compound	case	theory	remark	result
amorphous In-Ga-O with In:Ga = 3:1	O atom (of those within 4 Å) whose 1s level changes most at an O vacancy (charge 0)	LAK on r2SCAN geometries	such values missed their lab check; a learned potential made the glass; some sites may ionize in a larger cell; some sites aren't minima in HSE06; some sites include a lasting rearrangement of the glass	mean abs(C_Q) of ¹⁷O bonded to 3 In and 1 Ga (3 sites) 2.08 MHz; size of the quadrupole coupling C_Q of ¹⁷O, mean over the 5 sites where it's bonded to 4 In 2.02 MHz; mean abs(C_Q) of ¹⁷O bonded to 1 In and 2 Ga (3 sites) 4.52 MHz
amorphous In$_2$O$_3$	O atom (of those within 4 Å) whose 1s level changes most at an O vacancy (charge 0)	DFT-r2SCAN	such values missed their lab check; a learned potential made the glass; most sites may ionize in a larger cell; some sites aren't minima in HSE06; some sites include a lasting rearrangement of the glass	average absolute ¹⁷O quadrupole coupling constant C_Q for 21 sites 3.49 MHz; lower end of the range of ¹⁷O C_Q magnitudes across 21 sites 1.33 MHz; largest absolute ¹⁷O quadrupole coupling constant C_Q among 21 sites 5.85 MHz; standard deviation (1σ) of the magnitude of the ¹⁷O quadrupolar coupling constant C_Q over 21 sites 1.37 MHz; size of the quadrupole coupling C_Q of ¹⁷O, mean over the 8 sites where it's bonded to 3 In 4.83 MHz; size of the quadrupole coupling C_Q of ¹⁷O, mean over the 13 sites where it's bonded to 4 In 2.66 MHz